Computed values

BaTi2F10 (C2/c) by r2SCAN → rms vibrational amplitude of Ba in the a direction at 298 K 0.101 Å, rms vibrational amplitude of Ba in the b direction at 298 K 0.096 Å, root-mean-square displacement of barium along the c axis at 298 K 0.106 Å, rms vibrational amplitude of Ti in the a direction at 298 K 0.088 Å, rms vibrational amplitude of Ti in the b direction at 298 K 0.087 Å, root-mean-square displacement of titanium along the c axis at 298 K 0.095 Å
lithium zinc germanate (Li2ZnGeO4) (Pc) by r2SCAN → rms vibrational amplitude of Li in the a direction at 298 K 0.107 Å, rms vibrational amplitude of Li in the b direction at 298 K 0.104 Å, root-mean-square displacement of lithium along the c axis at 298 K 0.104 Å, rms vibrational amplitude of Zn in the a direction at 298 K 0.088 Å, rms vibrational amplitude of Zn in the b direction at 298 K 0.081 Å, root-mean-square displacement of zinc along the c axis at 298 K 0.088 Å
Ba2ZnPN (P21/m) by r²SCAN+rVV10 → rms vibrational amplitude of P in the a direction at 298 K 0.102 Å, rms vibrational amplitude of P in the b direction at 298 K 0.086 Å, root-mean-square displacement of phosphorus along the c axis at 298 K 0.120 Å, rms vibrational amplitude of N in the a direction at 298 K 0.099 Å, rms vibrational amplitude of N in the b direction at 298 K 0.108 Å, root-mean-square displacement of nitrogen along the c axis at 298 K 0.124 Å
Ba1 In2 P2 (P2_1/m) by r²SCAN+rVV10 → rms vibrational amplitude of P in the a direction at 298 K 0.100 Å, rms vibrational amplitude of P in the b direction at 298 K 0.089 Å, root-mean-square displacement of phosphorus along the c axis at 298 K 0.098 Å
Ca2PbAlF9 (P-1) by r²SCAN+rVV10 → rms vibrational amplitude of Al in the a direction at 298 K 0.084 Å, rms vibrational amplitude of Al in the b direction at 298 K 0.084 Å, root-mean-square displacement of aluminum along the c axis at 298 K 0.075 Å, rms vibrational amplitude of F in the a direction at 298 K 0.111 Å, rms vibrational amplitude of F in the b direction at 298 K 0.111 Å, root-mean-square displacement of fluorine along the c axis at 298 K 0.110 Å
BaGa2Te4 (Cccm) by r²SCAN+rVV10 → rms vibrational amplitude of Ba in the a direction at 298 K 0.151 Å, rms vibrational amplitude of Ba in the b direction at 298 K 0.116 Å, root-mean-square displacement of barium along the c axis at 298 K 0.120 Å, rms vibrational amplitude of Ga in the a direction at 298 K 0.103 Å, rms vibrational amplitude of Ga in the b direction at 298 K 0.128 Å, root-mean-square displacement of gallium along the c axis at 298 K 0.131 Å
NdZn5 (P6/mmm) by r2SCAN → root-mean-square displacement of neodymium along the c axis at 298 K 0.090 Å, 298 K rms displacement ⟨u_⊥c²⟩^(1/2) of neodymium atoms 0.092 Å, root-mean-square displacement of zinc along the c axis at 298 K 0.085 Å, 298 K rms displacement ⟨u_⊥c²⟩^(1/2) of zinc atoms 0.105 Å
potassium yttrium pyrophosphate (KYP2O7) (P2_1/c) by r2SCAN → rms vibrational amplitude of P in the a direction at 298 K 0.099 Å, rms vibrational amplitude of P in the b direction at 298 K 0.091 Å, root-mean-square displacement of phosphorus along the c axis at 298 K 0.098 Å, rms vibrational amplitude of O in the a direction at 298 K 0.130 Å, rms vibrational amplitude of O in the b direction at 298 K 0.129 Å, root-mean-square displacement of oxygen along the c axis at 298 K 0.139 Å